Compound; Symmetry; System; Method; Remark; Result
Ba2AgCu; P21/m, monoclinic; -; LDA; doubtful: it includes the strain energy of another functional's geometry; formation energy from the elements -0.03 eV/atom
BaCuCrAs2; I-4m2, tetragonal; neutral Cr-on-Cu antisite defect (Cr_Cu), 25-site supercell; r2SCAN; -; "average nearest-neighbor outward relaxation at the defect site 0.021 Å; maximum host-atom displacement Δr_max 0.050 Å"